Calculated properties

Formula, Case, Functional, Remark, Result
low-density a-InGaZnO4 (ρ = 5.53 g/cm³), "O atom (bonded to 2 In and 2 Ga; 3.20 Å from the defect) at interstitial H (charge -1; as H on metal; nearest metals Zn at 1.7 Å, Ga at 1.8 Å, Zn at 2.2 Å, Ga at 2.9 Å and Ga at 3.1 Å)", r2SCAN meta-GGA, such values missed their lab check; a learned potential made the glass; usually not the lowest form at this charge, nuclear quadrupole coupling constant C_Q of ¹⁷O 2.92 MHz; electric field gradient asymmetry parameter 0.53
amorphous In-Ga-Zn oxide (In:Ga:Zn = 2:2:1), "O atom (bonded to 2 In, 1 Ga and 1 Zn; 2.85 Å from the defect) at interstitial H (charge -1; as H on metal; nearest metals Ga at 1.8 Å, In at 2.0 Å, In at 2.7 Å, In at 3.0 Å and Ga at 3.0 Å)", LAK on r2SCAN geometries, such values missed their lab check; a learned potential made the glass; usually not the lowest form at this charge, nuclear quadrupole coupling constant C_Q of ¹⁷O 3.81 MHz
amorphous In-Ga-Zn-O (In:Ga:Zn = 3:1:2), "O atom (bonded to 2 In and 2 Zn; 3.60 Å from the defect) at interstitial H (charge -1; as H on metal; nearest metals Ga at 1.6 Å, In at 2.2 Å, Zn at 3.2 Å, Zn at 3.3 Å and Zn at 3.3 Å)", HSE06 on r2SCAN geometries, such values missed their lab check; a learned potential made the glass; usually not the lowest form at this charge, nuclear quadrupole coupling constant C_Q of ¹⁷O 2.80 MHz